Calculated properties

compound & system & theory & remark & result \\
\hline
amorphous SiO$_{2}$ surface bearing 4.1 OH groups per nm² & reaction O-H* + Ru(cymene)(chd) → O-Ru(chd)(cymene·H)* (Ru(cymene)(chd) = (1,3-cyclohexadiene)(p-cymene)ruthenium) at a full inhibitor layer of (dimethylamino)trimethylsilane (bound by SiMe3(NMe2) + H* → SiC3H9* + C2H7N; 2.8 per nm²), less one molecule per cell,, lateral cell area: 1.45 nm² & ωB97M-V//r2SCAN+rVV10 & not checked against measurements; one patch of a glass that a learned potential made; the slab has a lower form & transition-state level, with the zero of energy at the separated reactants 1.69 eV; activation barrier from the adsorbed state 2.75 eV; ΔE$_{TS}$ = E$_{TS}$(with inhibitor) − E$_{TS}$(without inhibitor), best site on each surface 1.16 eV; final-state energy with products adsorbed, relative to reactants at infinite separation 0.24 eV \\
clean Mo(110) & reaction MoCl5 → MoCl4* + Cl* at a full inhibitor layer of acetone (bound by acetone → C3H5O* + ½ H2; 4.6 per nm²), lateral cell area: 1.54 nm² & r2SCAN+rVV10 & not checked against measurements; from a constrained structure, not a true saddle; the inhibitors move aside, over an unknown barrier & transition-state level, with the zero of energy at the separated reactants -1.50 eV \\
bare Cu2O(111) & ligand transfer O* + NbF5 → O-NbF4* + F*, which hands F to a top Cu atom (originally bonded to 1 O), 1.24 nm² cell & HSE06-D3(BJ)//r2SCAN+rVV10 & not checked against measurements; a higher saddle may lie on the way; a lower path may exist; a spin crossing wasn't calculated; much of the barrier may be the way back from a partly reacted state & relative energy of the transition state, with the separated reactants as zero -0.82 eV; reverse activation barrier, E$_{a}$,rev -0.03 eV \\
a-C:H with a hydrogen content of 36 at.% (simulation cell C$_{96}$H$_{54}$) & reaction C=C + HF → C(F)-CH of one molecule with one C=C bond, at one 1.37 Å bond picked for a low product, with the attacked C bonded to 1 H and 2 C, and the double bond's other C to 3 C at angles of 108° and 127° to the bond & r2SCAN on r2SCAN+rVV10 geometries & barely checked against measurements; the glass is a bond-switching model; probably about 0.2 eV too low, to judge by coupled cluster on molecules & E$_{TS}$ (vs. free gas + empty glass) 2.21 eV; activation energy relative to the molecule's lowest-energy state next to the bond 2.48 eV \\
amorphous HfO$_{2}$ surface bearing 6.7 OH groups per nm² & reaction ZrCp(NMe2)3 → Zr(C5H5)(NMe2)2* + NMe2* (ZrCp(NMe2)3 = (cyclopentadienyl)tris(dimethylamido)zirconium), lateral cell area: 1.19 nm² & HSE06-D3(BJ)//r2SCAN+rVV10 & r2SCAN+rVV10 missed its lab check on barriers; a lower path may exist; one patch of a glass that a learned potential made; the saddle may be that of another motion & transition-state level, with the zero of energy at the separated reactants -0.40 eV \\
bare Ru(0001) & reaction Ru(PhEt)(Et-chd) → Ru(PhEt)* + Et-chd* (Ru(PhEt)(Et-chd) = (1-ethyl-1,4-cyclohexadiene)(ethylbenzene)ruthenium) at a full inhibitor layer of ethanol (bound by EtOH → C2H5O* + ½ H2; 5.7 per nm²), less one molecule per cell,, 1.57 nm² cell & optB88-vdW//r2SCAN+rVV10 & not checked against measurements; the inhibitors move aside, over an unknown barrier; the top may be a constrained point on the way into the layer & transition-state level, with the zero of energy at the separated reactants 1.00 eV; ΔE$_{TS}$ = E$_{TS}$(with inhibitor) − E$_{TS}$(without inhibitor), best site on each surface 2.82 eV \\
native oxide of Co metal (wurtzite CoO(0001) model, 5.7 bridging OH groups per nm²) & reaction Ru(EtCp)2 → C14H17Ru* + H* (by C-H scission; Ru(EtCp)2 = bis(ethylcyclopentadienyl)ruthenium) at a full inhibitor layer of aniline (bound by aniline + OH* → C6H6N* + H2O; 3.6 per nm²), lateral cell area: 1.40 nm² & rev-vdW-DF2//r2SCAN+rVV10 & not checked against measurements; an unconfirmed saddle; this method nearly closes the oxide's gap & transition-state level, with the zero of energy at the separated reactants 1.07 eV; activation barrier from the adsorbed state 1.68 eV; ΔE$_{TS}$ = E$_{TS}$(with inhibitor) − E$_{TS}$(without inhibitor), best site on each surface 0.87 eV \\
amorphous InGaZnO4 with 6.9 OH per nm² & reaction HfCl4 → HfCl3* + Cl* at a full inhibitor layer of (dimethylamino)trimethylsilane (bound by SiMe3(NMe2) + H* → SiC3H9* + C2H7N; 3.4 per nm²), less one molecule per cell,, 1.16 nm² cell & HSE06-D3(BJ)//r2SCAN+rVV10 & not checked against measurements; from a constrained structure, not a true saddle; one patch of a glass that a learned potential made; the slab has a lower form; the top may be a constrained point on the way into the layer & transition-state level, with the zero of energy at the separated reactants -0.59 eV; ΔE$_{TS}$ = E$_{TS}$(with inhibitor) − E$_{TS}$(without inhibitor), best site on each surface 1.27 eV \\
Si$_{28}$B$_{6}$P$_{4}$O$_{75}$ model of BPSG with three B and two P for every 14 Si & reaction P=O + NH3 → P(NH2)-OH of one molecule with one P=O bond, minimum encountered when sampling such bonds & PBE0-D3(BJ) on r2SCAN+rVV10 geometries & barely checked against measurements; the glass is a bond-switching model; probably about 0.2 eV too low, to judge by coupled cluster on molecules & E$_{TS}$ (vs. free gas + empty glass) 0.97 eV \\
clean W(110) & reaction [C5H7O2]* + HfCl4 → Cl* + [C5H7O2]HfCl3* at a full inhibitor layer of acetylacetone (enol) (bound by Hacac → C5H7O2* + ½ H2; 2.7 per nm²), lateral cell area: 1.48 nm² & optB88-vdW//r2SCAN+rVV10 & not checked against measurements; a higher saddle may lie on the way; an unconfirmed saddle & transition-state level, with the zero of energy at the separated reactants 0.53 eV; activation barrier from the adsorbed state 1.01 eV \\
amorphous Al$_{2}$O$_{3}$ surface bearing 7.2 OH groups per nm² & reaction HfCp2Me2 → Hf(C5H5)2Me* + Me* (HfCp2Me2 = bis(cyclopentadienyl)dimethylhafnium), lateral cell area: 1.11 nm² & rev-vdW-DF2//r2SCAN+rVV10 & r2SCAN+rVV10 missed its lab check on barriers; one patch of a glass that a learned potential made; other bonds change too; the slab has a lower form & transition-state level, with the zero of energy at the separated reactants 0.39 eV \\
p-OSG (SiCOH) with 2 CH3 per 3 Si (cell composition Si$_{27}$C$_{18}$O$_{45}$H$_{54}$) & reaction Si-O + HBr → Si-Br + H-O of one molecule with one Si-O bond, representative scissile bond of 1.62 Å, attacked Si center bearing 3 O and 1 C, departing O 2-fold coordinated by Si with a bond angle of 141° & r2SCAN+rVV10 & barely checked against measurements; the glass is a bond-switching model; probably about 0.2 eV too low, to judge by coupled cluster on molecules & E$_{TS}$ (vs. free gas + empty glass) 1.09 eV; activation energy relative to the molecule's lowest-energy state next to the bond 1.43 eV \\
a-SiCN:H with 39 at.% H (modeled as Si$_{36}$N$_{22}$C$_{28}$H$_{54}$) & reaction Si-C + CH3OH → Si-OCH3 + H-C of one molecule with one Si-C bond, minimum encountered when sampling such bonds & rev-vdW-DF2 on r2SCAN+rVV10 geometries & barely checked against measurements; the glass is a bond-switching model; probably about 0.2 eV too low, to judge by coupled cluster on molecules & E$_{TS}$ (vs. free gas + empty glass) 0.42 eV \\
clean Cu(111) & reaction Hf(NMe2)4 → Hf(NMe2)3* + NMe2* (Hf(NMe2)4 = tetrakis(dimethylamido)hafnium) at a full inhibitor layer of iodoethane (bound by EtI → C2H5* + I*; 2.7 per nm²), lateral cell area: 1.48 nm² & rev-vdW-DF2//r2SCAN+rVV10 & not checked against measurements; an unconfirmed saddle; the inhibitors move aside, over an unknown barrier & transition-state level, with the zero of energy at the separated reactants 1.08 eV; activation barrier from the adsorbed state 1.70 eV \\
a-Si$_{3}$N$_{4}$ slab terminated by NH$_{2}$ (4.3 nm⁻²) and NH (4.3 nm⁻²) & reaction [C5H7O2]* + Mo(C6H6)2 → [C5H7O2]Mo(C6H6)* + C6H6 at a full inhibitor layer of acetylacetone (enol) (bound by Hacac + NH2* → C5H7O2* + NH3; 3.4 per nm²), lateral cell area: 1.16 nm² & r2SCAN+rVV10 & not checked against measurements; a structure isn't fully relaxed; from a constrained structure, not a true saddle; its edge-sharing tetrahedra may be unusually reactive; one patch of a glass that a learned potential made; the slab has a lower form; the top may be a constrained point on the way into the layer & transition-state level, with the zero of energy at the separated reactants 1.09 eV \\
bare Pt(111) & reaction Ru(chd)(CO)3 → Ru(chd)(CO)2* + CO* (Ru(chd)(CO)3 = tricarbonyl(1,3-cyclohexadiene)ruthenium), 1.07 nm² cell & rev-vdW-DF2//r2SCAN+rVV10 & r2SCAN+rVV10 missed its lab check on barriers; a lower path may exist; its electronic state is in doubt & transition-state level, with the zero of energy at the separated reactants -2.67 eV \\
silicon oxycarbide (amorphous, 9 at% C, 0 at% H, model formula Si$_{42}$C$_{10}$O$_{64}$) & reaction Si-C + HF → Si-F + H-C of one molecule with one Si-C bond, for a representative 1.89 Å bond between the Si under attack (bound to 2 O, 2 C) and the leaving-group C (bound to 4 Si, at 84°, 103° and 112° to the bond) & PBE0-D3(BJ) on r2SCAN+rVV10 geometries & barely checked against measurements; the glass is a bond-switching model; probably about 0.2 eV too low, to judge by coupled cluster on molecules & E$_{TS}$ (vs. free gas + empty glass) 2.31 eV; activation energy relative to the molecule's lowest-energy state next to the bond 2.04 eV \\
amorphous TiO2 with 4.1 OH per nm² & reaction O-[C4H12NSi]* + MoO2Cl2 → O-MoOCl2(O[C4H12NSi])* at a full inhibitor layer of bis(dimethylamino)dimethylsilane (bound by SiMe2(NMe2)2 + H* → SiC4H12N* + C2H7N; 2.0 per nm²), less one molecule per cell,, 1.46 nm² cell & optB88-vdW//r2SCAN+rVV10 & not checked against measurements; one patch of a glass that a learned potential made & transition-state level, with the zero of energy at the separated reactants -0.22 eV; activation barrier from the adsorbed state 0.82 eV; final-state energy with products adsorbed, relative to reactants at infinite separation -1.22 eV \\
bare TiN(100) & reaction [C6H6N]* + MoO2Br2 → Br* + [C6H6N]MoO2Br at a full inhibitor layer of aniline (bound by aniline → C6H6N* + ½ H2; 4.5 per nm²), 1.78 nm² cell & r2SCAN+rVV10 & not checked against measurements; from a constrained structure, not a true saddle; the top may be a constrained point on the way into the layer & transition-state level, with the zero of energy at the separated reactants 1.52 eV \\
disordered RuO2 layer on Ru(0001), with 3.8 OH per nm² (a model of ruthenium's native oxide) & reaction [C4H9S]* + Ru(tmm)(CO)3 → [C4H9S]Ru(tmm)(CO)2* + CO (Ru(tmm)(CO)3 = tricarbonyl(trimethylenemethane)ruthenium) at a full inhibitor layer of butanethiol (bound by BuSH + OH* → C4H9S* + H2O; 3.8 per nm²), 1.57 nm² cell & optB88-vdW//r2SCAN+rVV10 & not checked against measurements; its electronic state is in doubt; one patch of a glass that a learned potential made & transition-state level, with the zero of energy at the separated reactants 1.05 eV; activation barrier from the adsorbed state 1.84 eV; final-state energy with products adsorbed, relative to reactants at infinite separation 0.96 eV; overall energy change of reaction from isolated reactants to isolated products 1.10 eV \\
mono-Cl-terminated Si(100)-(2×1) (one Cl bonded to each dimer atom) & etch step (*Ge)(*Si)SiCl2 + Cl(g) → (*Si)SiCl3 + *Ge• (Cl• breaking the Si-Ge back bond, from the Si side; once the site has reacted with 1 Cl2; Ge in place of one of the site's Si neighbours), lateral cell area of 1.18 nm² & HSE06-D3(BJ)//r2SCAN+rVV10 & this method missed its lab check on barriers; includes the strain of a crowded layer; semilocal DFT tends to lower or remove radicals' barriers; without the halogen atom's spin-orbit coupling & relative energy of the transition state, with the separated reactants as zero -0.20 eV \\
clean C54-TiSi$_{2}$(001) surface & reaction MoCl5 → MoCl4* + Cl* at a full inhibitor layer of butylphosphonic acid (bound by BuPO3H2 → PC4H10O3* + H*; 3.8 per nm²), less one molecule per cell,, lateral cell area: 1.57 nm² & optB88-vdW//r2SCAN+rVV10 & not checked against measurements; an unconfirmed saddle; other bonds change too; the slab has a lower form & transition-state level, with the zero of energy at the separated reactants -2.60 eV; ΔE$_{TS}$ = E$_{TS}$(with inhibitor) − E$_{TS}$(without inhibitor), best site on each surface 4.20 eV \\